| Compound | Space group | Case | Functional | Remark | Result |
|---|---|---|---|---|---|
| normal spinel Mg2SnO4 | Fd-3m | electrons | r2SCAN + SOC | - | thermopower S with 1e+18 carriers/cm³ at room temperature -344 uV/K; thermopower S with 1e+19 carriers/cm³ at room temperature -161 uV/K; thermopower S with 1e+20 carriers/cm³ at room temperature -46 uV/K |
| Sr5Sb3F | I4/mcm | - | r2SCAN + SOC | The undoped crystal's own electrons and holes change the coefficient by 10 μV/K or more up to 10¹⁸ per cm³ at 900 K, and the second set's often at heavier doping and lower temperature too. Those values hang on the gap, and on giving electrons and holes the same relaxation time. r2SCAN usually makes a gap too narrow. HSE06 gives these bands a gap of 0.99 eV | intrinsic Seebeck coefficient at 600 K 64 uV/K; intrinsic Seebeck coefficient at 900 K 15 uV/K |
| BiCu2O2(PO4) | Pnma | - | r2SCAN meta-GGA | - | u_rms(P) along a at 298 K 0.070 Å; root-mean-square displacement of phosphorus atoms along b at 298 K 0.066 Å; rms thermal displacement of P atoms parallel to c at 298 K 0.073 Å; u_rms(O) along a at 298 K 0.101 Å; root-mean-square displacement of oxygen atoms along b at 298 K 0.094 Å; rms thermal displacement of O atoms parallel to c at 298 K 0.089 Å |
| BaMnS2 | Cmcm | temperature: 300 K | r2SCAN+rVV10 | - | phonon frequency below which 50% of the heat is carried for a grain size of 100 nm 72 cm-1; phonon frequency below which 90% of the heat is carried for a grain size of 100 nm 187 cm-1 |
| Ba3ZnB5O10(PO4) | Pmn21 | - | r2SCAN meta-GGA | - | powder SHG coefficient 0.69 pm/V; max. d_SHG (all polarizations parallel) 1.11 pm/V; Miller's delta 0.105 pm/V |
| ordered Hg0.25Zn0.75S | Pmn21 | - | r2SCAN meta-GGA | - | peak center of the strongest Raman line 275 cm-1; percent area of the most intense Raman band 37; Raman scattering efficiency of the most intense mode 340 ×10⁻⁹ per cm per sr; spectrally integrated Raman efficiency (all bands) 920 ×10⁻⁹ per cm per sr; mean optical dielectric constant 6.01 |
| MgSi(BO3)2 | R-3 | temperature: 600 K | r2SCAN meta-GGA | - | size of cubic forces relative to harmonic forces in per cent for classical thermal motion 15; percent 4-phonon contribution to τ⁻¹ of heat-carrying phonons 7; Wigner coherence term as a percentage of total κ_L 6 |
| ordered CaHf0.5Zr0.5O3 | P21/c | temperature: 600 K | r2SCAN meta-GGA | - | a-axis lattice thermal conductivity of a single 100 nm grain 2.2 W m-1 K-1; grain-interior phonon thermal conductivity parallel to b at 100 nm grain size 2.0 W m-1 K-1; phonon thermal conductivity in the c direction inside one 100 nm grain 2.3 W m-1 K-1 |